Simulation summary

r2SCAN meta-GGA gives Y₂IrAl intermetallic [P2₁/m] a real part of the dielectric function at 633 nm of -7.5 and an optical dielectric constant (imaginary part, 633 nm) of 13.

r2SCAN with spin–orbit coupling gives the zinc indium oxide Zn₄In₂O₇ [P6₃/mmc] a valence-band spin splitting Δ_v of 0.00 meV, a valence-band spin-splitting coefficient α of 0.00 eV Å, an energy separation of the spin-split conduction bands of 0.00 meV and a spin-splitting coefficient α for conduction electrons of 0.00 eV Å.

r2SCAN+rVV10 gives RaCmCl5 [C2/c] a mean Bader effective charge Q_B of Ra of 1.67 e, an average Bader charge of Cm of 2.08 e and a mean Bader effective charge Q_B of Cl of -0.75 e.

r2SCAN meta-GGA predicts that the sodium scandium titanium sulfide Na₂ScTiS₄ [P2/m] has an effective mass of electrons of 1.10 mₑ.